Computed values

Calculations on RuO4 (space group C2/c) with HSE06+D3 (remark: without LO-TO splitting) yield a top optical phonon of 1036 cm⁻¹.

With r²SCAN-L, we obtain for Si2GeSSe5 (space group P3m1) a mean electron mass of 0.39 electron masses.

Calculations on CuSn2 (space group Pnnm) with r²SCAN yield a density of 7.470 g/cm³, a mean distance to the nearest neighbour of 2.608 Å, a lattice constant a of 5.335 Å, a lattice constant b of 6.796 Å, a lattice constant c of 3.690 Å and a mean distance from the Cu site to its 6 nearest neighbours of 2.631 Å.

With PET-OMat-S (machine-learned potential), we obtain for IrNi2MgB (space group P4/mmm) a bulk modulus of 176 GPa.

Calculations on cubic CuPdLa2 (space group Fm-3m, #225) with HSE yield a volume of 25 Å³ per atom.

Calculations on Ga2Al2AsSb3 (space group P3m1) with r²SCAN yield a calculated band gap of 0.0 eV.

With SG4, we obtain for ZnCdGe2P3As (space group P1) a calculated band gap of 0.7 eV.

Calculations on rhombohedral BiCu2KCl6 (space group R-3, #148) with GGA-PBEsol yield a mean electronic relative permittivity of 3.862, a long-wavelength refractive index (mean over directions) of 1.965 and a birefringence (extraordinary less ordinary index) of -0.392.

Calculations on cubic AlBa3O (space group Pm-3m, #221) with revTPSS (remark: doubtful: it includes the strain energy of another functional's geometry) yield an energy of formation of -1.1 eV per atom.

Calculations on cubic PdScP (space group F-43m, #216) with r²SCAN (remark: without LO-TO splitting) yield a top optical phonon of 259 cm⁻¹.

With LAK, we obtain for orthorhombic AlSc4YN6 (space group Pmmm, #47) (remark: doubtful) a mean electron mass of 0.31 electron masses.

Calculations on orthorhombic AlAu (space group Pnma, #62) with HSE yield a lowest optical phonon at the zone centre (negative if imaginary) of 42.42 cm⁻¹.

With vdW-DF2, we obtain for rhombohedral RhRbTe2 (space group R3m, #160) a calculated smallest direct gap of 0.681 eV.

With r²SCAN, we obtain for tetragonal ordered Ga0.5Al0.5N (space group P4/nmm, #129) a lattice constant a of 2.921 Å, a lattice constant c of 8.289 Å, a density of 5.858 g/cm³, a mean distance to the nearest neighbour of 2.026 Å, a shortest distance from N to its first shell of neighbours of 1.994 Å and a longest distance from N to its first shell of neighbours of 2.157 Å.

Calculations on rhombohedral Mg4KSb3 (space group R-3m, #166) (+1% biaxial strain in the (0001) plane) with HSE yield a volume of 31 Å³ per atom.

With GGA-PBEsol, we obtain for AgLi4NBr2 (space group R-3m) a volume of 16 Å³ per atom.

Calculations on Pt10InSn (space group C2/m) with r²SCAN yield a density of 18.96 g/cm³, a mean distance to the nearest neighbour of 2.802 Å, a lattice constant a of 9.299 Å, a lattice constant b of 8.562 Å, a lattice constant c of 4.889 Å and a β of the conventional cell of 100.6 °.

With HSE, we obtain for orthorhombic ZrGeO4 (space group Cmmm, #65) (+1.6% biaxial strain in the (010) plane) a longest distance from Ge to its first shell of neighbours of 1.969 Å and a strain normal to the (010) plane of -0.313 %.

Calculations on hexagonal CuZr6P2 (space group P-62m, #189) with PET-OMat-S (machine-learned potential) yield a bulk modulus of 124 GPa.

Calculations on alpha-CdSO4 with GGA-PBEsol (remark: without LO-TO splitting) yield a top optical phonon of 1114 cm⁻¹.

Calculations on monoclinic Ga2InS2Se (space group Cm, #8) with r²SCAN+D3(BJ) yield a hole mass (harmonic mean over directions) of 0.695 m_e and a highest zone-centre vibration of the computed cell of 343.7 cm⁻¹.

With r²SCAN, we obtain for tetragonal ordered HgS0.8Te0.2 (space group I-4m2, #119) (on the lattice of Cd5S4Te) (remark: without LO-TO splitting) a top optical phonon of 265 cm⁻¹.

Calculations on trigonal Ga2In2As3Sb (space group P3m1, #156) (-0.8% uniaxial strain along [1-100]) with GGA-PBEsol yield an energy relative to the unstrained cell of 0.412 meV/atom and a uniaxial stress, positive in tension of -0.599 GPa.

Calculations on orthorhombic FeV5 (space group Cmmm, #65) with HISS yield a density of states within about 0.2 eV of the Fermi level of 0.580 states/eV per atom.

With GGA-PBEsol, we obtain for orthorhombic GaMn2Y2 (space group Cmmm, #65) a volume of 19 Å³ per atom.

Calculations on tetragonal Sr2LiNS (space group P4/mmm, #123) with SevenNet-l3i5 (machine-learned potential) yield an energy of formation of -1.1 eV per atom.

With r²SCAN, we obtain for quaternary Heusler CoFeCrGe a lowest optical phonon at the zone centre (negative if imaginary) of 229.3 cm⁻¹.

Calculations on tetragonal Cu2BiLaO2Te2 (space group P4mm, #99) with HSE yield a calculated band gap of 0.7 eV.

Calculations on tetragonal Sr2GeSiN4 (space group I-4, #82) with PET-OMAD-S+D3(BJ) (machine-learned potential) yield a shear modulus (Hill average) of 62.65 GPa, a Young's modulus (Hill average) of 161.7 GPa, an elastic constant C11 of 293.7 GPa, an elastic constant C12 of 77.69 GPa, an elastic constant C13 of 93.74 GPa and an elastic constant C33 of 128.5 GPa.

Calculations on monoclinic La6P4TeSe (space group C2/m, #12) with PET-OMat-S (machine-learned potential) yield a transverse speed of sound in a polycrystal of 2.580 km/s and an elastic Debye temperature of 278.9 K.

Calculations on Ga3B4P7 (space group I-4m2) (at 3 GPa) with LDA yield a volume of 14 Å³ per atom.

With r²SCAN+D4, we obtain for tetragonal GaZn2LiS4 (space group I-42m, #121) an energy of formation of -1.1 eV per atom.